Simulation summary

- Au₃Cd(111) surface (Pm3̄m), 9.7 Å film: PBE (remark: doubtful) density of states within about 0.2 eV of the Fermi energy 0.298 states/eV per atom
- Al₂NP (R3m), neutral Oᵢ defect, under -1.5% of biaxial strain in the (0001) plane (on the ordered crystal's own axes), 28-atom cell, from the pure elements: PBEsol E_form -2.17 eV
- TiO (P-62m), (10-10) surface, 7.3 Å film: PBE mean nearest-neighbour distance 2.024 angstrom, height difference between the highest and lowest nuclei in the film 5.359 angstrom, separation of the closest pair of atoms 1.995 angstrom
- SnSSe (P3m1): LDA cell volume per atom 23.2 Å^3/atom